Simulation summary

Compound & Space group & Functional & Result \\
\hline
ScZr2Rh9 & P4/mmm & r2SCAN & size of the Zr NMR quadrupolar coupling C$_{Q}$ 0.715 MHz; highest-frequency Zr NQR line 0.215 MHz \\
Cs$_{2}$Sr$_{2}$C$_{3}$O$_{9}$ & I2$_{1}$3, cubic & r2SCAN & size of the Sr NMR quadrupolar coupling C$_{Q}$ 40.9 MHz; highest-frequency Sr NQR line 6.81 MHz; main component V$_{zz}$ of the EFG tensor at C 2.94 ×10²¹ V/m²; electric field gradient asymmetry η at the carbon nucleus 0.02 \\